First-principles data

With r2SCAN meta-GGA, we obtain for Al4GeS4 (space group No. 205) a NN Al–S separation of 2.29 angstrom and a NN Al–Ge separation of 2.46 angstrom.
Calculations on ordered BaAu2In1.5Ga0.5 (space group No. 115) with r2SCAN meta-GGA yield a NN Au–Ga separation of 2.76 angstrom, a NN Au–In separation of 2.76 angstrom and a NN Ba–In separation of 3.64 angstrom.
Calculations on Pu7PBr12 (space group No. 148) with r²SCAN+U yield a NN Pu–P separation of 2.85 angstrom and a NN Pu–Br separation of 2.98 angstrom.
With r2SCAN meta-GGA, we obtain for Mg2NbPd9 (space group No. 123) a NN Nb–Pd separation of 2.74 angstrom, a nearest-neighbour spacing d(Pd–Pd) of 2.74 angstrom and a NN Mg–Pd separation of 2.76 angstrom.
Calculations on Sc4RuIr2Sn (space group R-3m) with r2SCAN meta-GGA yield a NN Sc–Ru separation of 2.69 angstrom, a NN Sc–Ir separation of 2.74 angstrom and a NN Sc–Sn separation of 2.91 angstrom.
With r2SCAN meta-GGA, we obtain for CaCoP (space group No. 198) a NN Co–P separation of 2.14 angstrom and a NN Ca–P separation of 2.93 angstrom.
With r²SCAN+U+rVV10, we obtain for KCuRhBr6 (space group No. 5) a NN Cu–Br separation of 2.47 angstrom, a NN Rh–Br separation of 2.48 angstrom and a NN K–Br separation of 3.20 angstrom.
With r2SCAN meta-GGA, we obtain for K3Ba2NpO6 (space group No. 12) a NN Np–O separation of 2.17 angstrom, a NN Ba–O separation of 2.68 angstrom and a NN K–O separation of 2.71 angstrom.
With r²SCAN+rVV10, we obtain for LiTlRuBr6 (space group No. 149) a NN Ru–Br separation of 2.49 angstrom, a NN Li–Br separation of 2.66 angstrom and a NN Tl–Br separation of 3.17 angstrom.
Calculations on PuHF (space group No. 129) with r2SCAN meta-GGA yield a NN Pu–H separation of 2.34 angstrom and a NN Pu–F separation of 2.52 angstrom.
Calculations on FeTa4Te4 (space group No. 55) with r²SCAN+rVV10 yield a nearest-neighbour spacing d(Fe–Fe) of 2.40 angstrom, a NN Fe–Ta separation of 2.58 angstrom and a NN Ta–Te separation of 2.83 angstrom.
With r2SCAN meta-GGA, we obtain for Ni4ZnSi (space group C2/m) a NN Ni–Si separation of 2.30 angstrom and a NN Ni–Zn separation of 2.46 angstrom.